Computed values

Formula & Symmetry & System & Functional & Remark & Result \\
\hline
NbO2 & No. 141 & +3% equibiaxial strain in (001) & r2SCAN & doubtful & total energy per atom referenced to zero strain 41.66 meV/atom \\
TiNbRu2Co2 & No. 44 & +2.25% equibiaxial strain in (010), other strain components zero & MACE-MPA-0 (machine-learned potential) & - & total energy per atom referenced to zero strain 20.06 meV/atom; average in-plane stress (tensile positive) 9.527 GPa \\
C7H11NO5 & No. 2 & -1% axial strain in the [010] direction & r²SCAN+D3(BJ) & - & total energy per atom referenced to zero strain 0.039 meV/atom; σ_uniaxial (tensile > 0) -0.172 GPa \\
SrAg2SeTe & No. 156 & +1.5% equibiaxial strain in (10-10) & r2SCAN & - & total energy per atom referenced to zero strain 2.794 meV/atom; average in-plane stress (tensile positive) 1.085 GPa \\
Ta4Os2NiPdSn4 & No. 82 & +3% equibiaxial strain in (001) & PET-OMat-S+D3(BJ) (machine-learned potential) & - & total energy per atom referenced to zero strain 25.82 meV/atom; average in-plane stress (tensile positive) 7.143 GPa \\
ST12 Ge & - & -1.5% equibiaxial strain in (100) & Tersoff (force field) & - & total energy per atom referenced to zero strain 1.781 meV/atom; average in-plane stress (tensile positive) -0.871 GPa \\
CsPtF6 & No. 166 & -1% axial strain in the [1-100] direction & r2SCAN & doubtful & total energy per atom referenced to zero strain 0.288 meV/atom \\
WMoS3Se & - & 2D slab, in-plane uniaxial ε = +2%, ⊥ shortest lattice translation & Stillinger-Weber (force field) & - & total energy per atom referenced to zero strain 3.898 meV/atom; 2D uniaxial stress σ (positive in tension) 2.128 N/m \\
Sc2CoAs & No. 38 & +2.4% equibiaxial strain in (010), other strain components zero & MACE-MPA-0 (machine-learned potential) & - & total energy per atom referenced to zero strain 13.90 meV/atom; average in-plane stress (tensile positive) 5.038 GPa \\
LiLu2NbO6 & P21/c & -1.6% biaxial strain in the (010) plane & SevenNet-l3i5 (machine-learned potential) & - & total energy per atom referenced to zero strain 2.851 meV/atom; average in-plane stress (tensile positive) -2.370 GPa \\
monoclinic SrAl2O4 & - & -0.5% equibiaxial strain in (010) & PET-OMat-S (machine-learned potential) & - & total energy per atom referenced to zero strain 0.336 meV/atom; average in-plane stress (tensile positive) -0.749 GPa \\
V2CrSi6 & No. 21 & +2% equibiaxial strain in (100) & PET-OMat-S (machine-learned potential) & - & total energy per atom referenced to zero strain 12.54 meV/atom; average in-plane stress (tensile positive) 7.796 GPa \\
Ag2ZnSiO4 & No. 7 & +1.5% equibiaxial strain in (010), other strain components zero & PBEsol & - & total energy per atom referenced to zero strain 4.489 meV/atom; average in-plane stress (tensile positive) 3.993 GPa \\
Sc2Bi2TeSe & P4mm & +2% biaxial strain in the (100) plane, other dimensions held & PET-OMAD-S (machine-learned potential) & - & total energy per atom referenced to zero strain 8.327 meV/atom; average in-plane stress (tensile positive) 2.494 GPa \\
CoNi5 & No. 189 & -1% equibiaxial strain in (0001) & CHGNet 0.3.0 (machine-learned potential) & - & total energy per atom referenced to zero strain 2.396 meV/atom; average in-plane stress (tensile positive) -3.771 GPa \\
ordered Si0.5Ge0.5 & No. 187 & +1.5% equibiaxial strain in (10-10) & Tersoff (force field) & - & total energy per atom referenced to zero strain 5.433 meV/atom; average in-plane stress (tensile positive) 2.671 GPa \\
CdHgSeTe & No. 25 & +2% equibiaxial strain in (010) & vdW-DF2 & - & total energy per atom referenced to zero strain 4.989 meV/atom; average in-plane stress (tensile positive) 1.079 GPa \\
cubic CsPbBr3 & Pm-3m & -3% uniaxial strain along [001] & PET-OMAD-S (machine-learned potential) & - & total energy per atom referenced to zero strain 6.358 meV/atom; σ_uniaxial (tensile > 0) -1.769 GPa \\
Hf2Ti2Mn3Ir & No. 47 & +1.6% equibiaxial strain in (100), other strain components zero & MACE-MPA-0 (machine-learned potential) & - & total energy per atom referenced to zero strain 8.241 meV/atom; average in-plane stress (tensile positive) 5.218 GPa \\
BaRu2Ga5 & Immm & +1% biaxial strain in the (001) plane & MACE-MPA-0 (machine-learned potential) & - & total energy per atom referenced to zero strain 1.388 meV/atom; average in-plane stress (tensile positive) 1.075 GPa \\
Ba2CdS3 & No. 62 & strained +1.8% in shear between [100] and [001] & r2SCAN & - & total energy per atom referenced to zero strain 0.732 meV/atom; σ_shear 0.456 GPa \\
LaYO3 & No. 187 & +0.8% equibiaxial strain in (0001) & MACE-MPA-0+D3(BJ) (machine-learned potential) & - & total energy per atom referenced to zero strain 1.783 meV/atom; average in-plane stress (tensile positive) 1.706 GPa \\
Cu3SbTe4 & No. 121 & +1% equibiaxial strain in (001) & PET-OMat-S (machine-learned potential) & - & total energy per atom referenced to zero strain 0.742 meV/atom; average in-plane stress (tensile positive) 0.394 GPa \\
Ag3Zn6Ga2BO12 & No. 23 & +2.25% equibiaxial strain in (010) & PBEsol & - & total energy per atom referenced to zero strain 3.836 meV/atom; average in-plane stress (tensile positive) 2.351 GPa \\
PbTe & No. 194 & -1% axial strain in the [0001] direction & SCAN & - & total energy per atom referenced to zero strain 0.603 meV/atom; σ_uniaxial (tensile > 0) -0.520 GPa \\
anti-K2NiF4-type Ca4As2O & - & -1.5% equibiaxial strain in (100) & PET-MAD-S 1.6 (machine-learned potential) & - & total energy per atom referenced to zero strain 4.832 meV/atom; average in-plane stress (tensile positive) -2.367 GPa \\
BeCd5Te6 & No. 156 & +1.2% equibiaxial strain in (11-20) & PET-MAD-S 1.6 (machine-learned potential) & - & total energy per atom referenced to zero strain 2.014 meV/atom; average in-plane stress (tensile positive) 0.783 GPa \\
Ge3SeTe2 & No. 59 & +1.2% axial strain in the [100] direction & PBEsol & - & total energy per atom referenced to zero strain 0.847 meV/atom; σ_uniaxial (tensile > 0) 1.022 GPa \\
KNa2YCl6 & No. 146 & +1.5% equibiaxial strain in (0001) & r2SCAN & - & total energy per atom referenced to zero strain 0.997 meV/atom; average in-plane stress (tensile positive) 0.501 GPa \\
FeCoPd6 & No. 123 & -0.75% equibiaxial strain in (001) & PET-OMat-S (machine-learned potential) & - & total energy per atom referenced to zero strain 0.865 meV/atom; average in-plane stress (tensile positive) -1.285 GPa \\
GeSb4Se7 & P-3m1 & +1.5% uniaxial strain along [1-100], other dimensions held & r²SCAN+rVV10 & - & total energy per atom referenced to zero strain 1.693 meV/atom; σ_uniaxial (tensile > 0) 1.401 GPa \\
MnCo4In3 & No. 166 & +1.5% equibiaxial strain in (0001) & PET-OMat-S (machine-learned potential) & - & total energy per atom referenced to zero strain 5.389 meV/atom; average in-plane stress (tensile positive) 3.916 GPa \\